Simulation summary

compound & system & method & remark & ΔG‡(25 °C, largest rise from reactants or any earlier minimum) [kJ mol⁻¹] & log10 of the Eyring rate constant per bond (s⁻¹) at 25 °C and 1 M etchant \\
\hline
aqueous-phase germanium–silicon bond oxidation of Ge(OSiH$_3$)$_2$(SiH$_3$)-SiH$_3$ (a model cluster for SiGe covered by its native oxide) with H$_2$O$_2$ as the oxidant & 3 additional explicit water molecules, 1 M etchant, stepwise oxidation & ωB97M-V/C-PCM//B3LYP-D4 & this method missed its lab check; ωB97M-V's barriers for Ge and SiGe are far above those from measured etch rates & 99.4 & -4.6 \\